Simulation summary

HISS run on an O vacancy with added N near the interface of amorphous SiO2 on amorphous InGaZnO4, 2.2 Å into the amorphous InGaZnO4 from interface 2 (remark: one site in one model; the defect moves or rebonds away from this site; an unsure charge correction; a lower structure may be missing; includes a wider rearrangement of the stack; not checked against measurements) finished: N binding energy at fixed charge state q = +2 (free-atom reference, positive = bound) = 2.05 eV